Mg2PSe [R3m, no. 160], at 300 K by DFT (r2SCAN) → force from third-order IFCs as % of that from second-order IFCs at classical thermal displacements 21, percentage contribution of four-phonon processes to the scattering of heat-carrying phonons 9, Wigner coherence term as a percentage of total κ_L 15
CaB4O7 [Pmn21], at 600 K by DFT (r2SCAN) → force from third-order IFCs as % of that from second-order IFCs at classical thermal displacements 14, percentage contribution of four-phonon processes to the scattering of heat-carrying phonons 13, Wigner coherence term as a percentage of total κ_L 20
Ga4MnZnS8 [C2, no. 5], at 600 K by DFT (r2SCAN) → force from third-order IFCs as % of that from second-order IFCs at classical thermal displacements 26, percentage contribution of four-phonon processes to the scattering of heat-carrying phonons 17, Wigner coherence term as a percentage of total κ_L 4
CoNi3F8 [C222, no. 21], at 300 K by r2SCAN+U → force from third-order IFCs as % of that from second-order IFCs at classical thermal displacements 21, percentage contribution of four-phonon processes to the scattering of heat-carrying phonons 9, Wigner coherence term as a percentage of total κ_L 5
Y3BiS6 [R-3], at 600 K by r2SCAN+rVV10 → force from third-order IFCs as % of that from second-order IFCs at classical thermal displacements 26, percentage contribution of four-phonon processes to the scattering of heat-carrying phonons 10, Wigner coherence term as a percentage of total κ_L 21
silver selenogallate [P-4m2, no. 115], at 300 K by r2SCAN+rVV10 → force from third-order IFCs as % of that from second-order IFCs at classical thermal displacements 22, percentage contribution of four-phonon processes to the scattering of heat-carrying phonons 31, Wigner coherence term as a percentage of total κ_L 9
Ac2SiI2 [R-3m, no. 166], at 600 K by r2SCAN+rVV10 → force from third-order IFCs as % of that from second-order IFCs at classical thermal displacements 30, percentage contribution of four-phonon processes to the scattering of heat-carrying phonons 18, Wigner coherence term as a percentage of total κ_L 6
CaMn2P2 [P-3m1], at 300 K by DFT (r2SCAN) → force from third-order IFCs as % of that from second-order IFCs at classical thermal displacements 18, percentage contribution of four-phonon processes to the scattering of heat-carrying phonons 4, Wigner coherence term as a percentage of total κ_L 1